First-principles data

Within r2SCAN+rVV10, the (100) surface plane of N1 Na5 O4 W1 in No. 36 is found to have a surface energy of 0.9 J/m².

The (021) surface of Bi2Ga4O9 in Pbam was studied in r2SCAN meta-GGA, where its surface energy equals 1.0 J/m².

The (01-15) surface plane of O8 Sr3 Ta2 in No. 166 was studied in r2SCAN meta-GGA, where its surface energy equals 0.7 J/m².

The (100) surface of VFe in Fd-3m was studied in r2SCAN meta-GGA, where its surface energy equals 2.5 J/m².

The (010) surface plane of Ge1 Mn1 Na2 O4 in No. 7 was studied in r2SCAN+U, where its surface energy equals 0.7 J/m².

Within r2SCAN meta-GGA, the (20-21) surface plane of Ir2 Mg1 in No. 194 is found to have a surface energy of 2.1 J/m².

Within r2SCAN meta-GGA, the (001) surface plane of In2 Li5 Mg1 in No. 139 is found to have a surface energy of 0.6 J/m².

Within r2SCAN meta-GGA, the (231) surface plane of Cu4 Rh1 in No. 87 is found to have a surface energy of 1.8 J/m².

The (001) surface plane of Zn(IO3)2·H2O in No. 14 was studied in r2SCAN meta-GGA (remark: perhaps lowered by a distortion), where its surface energy equals 0.3 J/m².

The (021) surface of Sr3Bi2O in Cmcm was studied in r2SCAN+rVV10 (remark: perhaps lowered by a distortion), where its surface energy equals 0.7 J/m².

Within r2SCAN meta-GGA, the (150) surface plane of Cs1 Hg1 Se3 Y1 in No. 63 is found to have a surface energy of 0.3 J/m².

Within r2SCAN meta-GGA, the (310) surface of Y2Tl3 in P4/m is found to have a surface energy of 0.8 J/m².

The (10-11) surface plane of In1 N1 Sc2 in No. 194 was studied in r2SCAN meta-GGA, where its surface energy equals 1.4 J/m².

Within r2SCAN meta-GGA, the (112) surface of Nb2Co in I4/mcm (no spin) is found to have a surface energy of 2.7 J/m².

The (010) surface of AgCd2GaSe2S2 in Cm was studied in r2SCAN+rVV10, where its surface energy equals 0.3 J/m².

The (40-3) surface plane of Ge3 Sb1 Te6 in No. 11 was studied in r2SCAN+rVV10, where its surface energy equals 0.3 J/m².

The (01-11) surface of V2C in P-3m1 was studied in r2SCAN meta-GGA, where its surface energy equals 2.6 J/m².

The (10-11) surface plane of Fe2P-type Pt2Ge was studied in r2SCAN meta-GGA, where its surface energy equals 1.3 J/m².

The (113) surface plane of Au2 Ba1 Sn2 in No. 129 was studied in r2SCAN meta-GGA, where its surface energy equals 0.7 J/m².

Within r2SCAN meta-GGA, the (11-23) surface plane of C1 Pd3 in No. 167 is found to have a surface energy of 1.5 J/m².

The (21-31) surface of α-Si3N4 in P31c was studied in r2SCAN meta-GGA (remark: may be polar), where its surface energy equals 3.0 J/m². Experimentally, Si3N4 (phase not stated) has a mean surface energy of 1.8 J/m² (clean powder surface).

Within r2SCAN meta-GGA, the (023) surface plane of Cd1 Er4 S2 in No. 63 is found to have a surface energy of 1.1 J/m².

Within r2SCAN meta-GGA, the (103) surface plane of ThCr2Si2-type SmNi2As2 (no spin) is found to have a surface energy of 0.7 J/m².

Within r2SCAN meta-GGA, the (10-11) surface plane of B1 Ho2 Pt6 in No. 166 is found to have a surface energy of 1.4 J/m².

The (100) surface plane of Rh2 Sn1 in No. 62 was studied in r2SCAN+rVV10, where its surface energy equals 2.0 J/m².

Within r2SCAN meta-GGA, the (100) surface plane of Mg3 Se2 Te1 in No. 36 is found to have a surface energy of 0.4 J/m².

Within r2SCAN meta-GGA, the (131) surface plane of Cu1 Ge4 Hf2 in No. 63 is found to have a surface energy of 1.5 J/m².

Within r2SCAN meta-GGA, the (110) surface plane of Be1 Sb2 Si1 in No. 122 is found to have a surface energy of 0.8 J/m².

Within r2SCAN+U, the (11-26) surface of Zn2NiSeO6 in R3 (remark: may be polar) is found to have a surface energy of 1.2 J/m².

Within r2SCAN+rVV10, the (111) surface plane of Cs2TeO4 (caesium tellurate) in No. 62 is found to have a surface energy of 0.3 J/m².

Within r2SCAN+rVV10, the (10-11) surface of Ca3AsP2 in P-62m is found to have a surface energy of 1.0 J/m².

Within r2SCAN meta-GGA, the (10-11) surface plane of Hf1 O6 Sb1 Sc1 in No. 149 is found to have a surface energy of 1.1 J/m².